At the CCSD(T)//ωB97X-D3(BJ) level, the gas-phase dissociative electron attachment e⁻ + ZnCl2(AsH3) → ZnCl(AsH3) + Cl⁻ (remark: not checked against measurements) shows a thermochemical threshold energy at 0 K of 1.04 eV.